First-principles data

sphalerite-structure GaN:(Sr,Si) with 8.33 at.% Sr and 8.33 at.% Si relative to all cations, zero external stress, random alloy modelled by one Ga₄₀Sr₄Si₄N₄₈ SQS; r2SCAN+rVV10; effective coordination number (ECN) of Ga: 3.9; average first-shell bond length of Ga: 1.951 angstrom; effective coordination number (ECN) of Si: 3.9; average first-shell bond length of Si: 1.783 angstrom; effective coordination number (ECN) of Sr: 4.0; average first-shell bond length of Sr: 2.355 angstrom